Zn2HgS2Te (I-4m2); PET-OMat-S (machine-learned potential); lowest optical-branch frequency at the BZ center (negative for an imaginary mode): 38.36 cm^-1
AlAu6Pd (I4/mmm); r2SCAN+D3(BJ)-ATM; ΔE_f: -0.21 eV/atom
PuZn2 (Fd-3m); PET-OMat-S (machine-learned potential); K_0: 57 GPa
RbKCdO2 (I4mm), -1.5% biaxial strain in the (001) plane; DFT (r2SCAN); strong-absorption onset (α = 10 μm⁻¹): 3.180 eV; R at 589 nm: 11.44 %; 589 nm refractive index: 2.022; absorption index k at 589 nm: 0.004; 193 nm refractive index: 1.266; absorption index k at 193 nm: 0.542
AlB2-type TaB2 (P6/mmm), on the lattice of MoB2; AM05; electronic DOS in a window of about ±0.2 eV centered on the Fermi energy: 0.320 states/eV per atom; ⟨v_F⟩: 9.119 10⁵ m/s
Ir4V2Ti2ScY (C222), -4.5% biaxial strain in the (001) plane; DFT (r2SCAN); unit-cell edge length a: 5.653 Å; b lattice parameter: 9.874 Å; c-axis lattice parameter: 6.261 Å; theoretical density: 10.46 g/cm^3; mean nearest-neighbour distance: 2.567 Å; smallest first-neighbour distance of vanadium: 2.433 Å
Cu3CrLa2P4 (P-4m2), on the lattice of La2CrIr3P4; DFT (r2SCAN); magnetic moment per atom: 0.47 Bohr magnetons per atom
CH8N4O4Te (P-1); vdW-DF2; hole eff. mass (directional harmonic avg.): 2.775 m_0
Al3GaB2N6 (P3m1), at 2.5 GPa; DFT (r2SCAN); ΔV/V_0: -1.023 %
FeLiF6 (R-3); DFT (PBEsol) (remark: without LO-TO splitting); highest optical phonon frequency at Γ: 712 cm^-1
Bi2ScLi3 (P-3m1), on the lattice of Li3YBi2; DFT (PBEsol); mean nearest-neighbour distance: 2.851 Å; mean Sc-site bond distance (CN = 14): 3.404 Å
WV4 (I4/m); hybrid DFT (HSE06); volume: 13.6 Å^3/atom
InPd4Au (Cmmm); PBEsol+DMFT; max. long-lived d moment (PM state): 0.013 μB; largest equal-time local magnetic moment of any d shell: 0.655 μB; quasiparticle mass enhancement 1/Z: 1.041
VMoNi4 (Pmmn); DFT (r2SCAN); volume: 11.6 Å^3/atom
Sn4HgPt3Ba2 (P-4m2); DFT (LDA) (remark: doubtful); electronic DOS in a window of about ±0.2 eV centered on the Fermi energy: 0.468 states/eV per atom
PtCo2Mo (I4/mmm), at 10 GPa; TPSS; magnetic moment per atom: 0.00 Bohr magnetons per atom
V2CSb (P63/mmc); hybrid DFT (HSE06); ΔE_f: -0.38 eV/atom
TaTiO4 (I-4m2), +1.6% biaxial strain in the (001) plane; DFT (PBEsol); electronic DOS in a window of about ±0.2 eV centered on the Fermi energy: 0.612 states/eV per atom; spin polarisation in the vicinity of the Fermi level: 65.43 %; largest atomic spin magnetic moment: 0.517 μB; energy difference ΔE with respect to the unstrained lattice: 5.971 meV/atom; avg. in-plane stress (+ = tension): 5.399 GPa
Co4CuV5 (P4/mmm); DFT (r2SCAN); lowest optical-branch frequency at the BZ center (negative for an imaginary mode): 69.10 cm^-1
hexagonal YSi2, +1% uniaxial strain along [0001]; DFT (r2SCAN); mean transverse strain ε_trans: -0.185 %
Pt2NpGe2 (I4/mmm); DFT (r2SCAN) (remark: not the ground state); magnetic moment per atom: 0.87 Bohr magnetons per atom
HgMg3TeSe3 (Ima2); mBEEF; volume: 28.6 Å^3/atom
Pb2BaRb2Te4 (C2/m); hybrid DFT (HSE06); theoretical E_gap: 1.30 eV
CrPS2 (C2/m); DFT (PBEsol) (remark: doubtful: it relaxed to a cell whose proportions differ from the given one's by over 8%); electronic DOS in a window of about ±0.4 eV centered on the Fermi energy: 0.601 states/eV per atom; Voigt–Reuss–Hill shear modulus: 26.96 GPa; Young's modulus E in the Hill approximation: 71.79 GPa; maximum phonon frequency at Γ (simulation cell): 353.2 cm^-1; largest atomic spin magnetic moment: 2.449 μB; Poisson's ratio ν_H in the Hill approximation: 0.331
TaW5 (C2/m); PET-OMAD-S (machine-learned potential); K_0: 273 GPa
Pd2Ta5 (I4/mmm); MS1 (remark: doubtful: it includes the strain energy of another functional's geometry); ΔE_f: -0.23 eV/atom
MgBeMn2Te4 (Cm), +3% uniaxial strain along [010]; DFT (r2SCAN); hole eff. mass (directional harmonic avg.): 0.806 m_0; largest atomic spin magnetic moment: 4.363 μB
Y2Ni5Si2 (P4/mmm); r2SCAN+rVV10; electronic DOS in a window of about ±0.2 eV centered on the Fermi energy: 0.499 states/eV per atom
Al6CuRh5 (Cmmm); r2SCAN+rVV10; volume: 13.1 Å^3/atom
WO3 (P4/nmm), +4.5% shear strain between [100] and [001]; GLLB-SC; theoretical E_gap: 2.16 eV; vs experiment: WO3 (P21/c): band gap = 2.8 eV (n-type)
NiCuBaF6 (C2); DFT (r2SCAN); strong-absorption onset (α = 10 μm⁻¹): 5.950 eV; R at 589 nm: 4.289 %; 589 nm refractive index: 1.522; absorption index k at 589 nm: 0.000; 193 nm refractive index: 1.595; absorption index k at 193 nm: 0.328
LaPdCuLi (R3m); HISS+SOC; volume: 20.7 Å^3/atom